Computed values

compound	space group	case	functional	remark	mean atomic volume [Å^3/atom]
AlAuCaSr	Amm2	-	LDA	-	27.2
Pb3SiO8	Cmmm	-	r²SCAN	-	12.3
La2W4SiGe3C2	I4mm	-	r²SCAN	-	16.8
Ir4Se3SF4	R3m	-	PET-MAD-S 1.6+D3(BJ) (machine-learned potential)	-	17.1
zincblende aluminium phosphide	F-43m	-1% strain applied along the [110] axis	rSCAN	-	20.4
Mn8Pd	I4/mmm	-	GGA-PBEsol	-	10.9
SnCr2NiO6	R3	-	MACE-MPA-0 (machine-learned potential)	-	10.9
InPdScMg	F-43m	-	r²SCAN	-	19.1
InCuPdHf	F-43m	-	LDA	-	16.0
RbAu3S2	P-3m1	-	HSE06	-	30.7
ZrPbAg2S2Se2	C2	-	HSE06	doubtful: it relaxed to a cell whose proportions differ from the given one's by over 8%	27.2
Sc2RuAgC	P4/mmm	-	LAK	-	16.9
NiPdGeSi	Pmc21	-	r²SCAN	-	14.0
WRh	Pmma	-1.2% biaxial strain in the (010) plane	r2SCAN+SOC	-	14.4
ScGaO3	Pcca	-	GGA-PBEsol	-	11.5
WTaSe3Te	P3m1	-	rVV10	-	23.4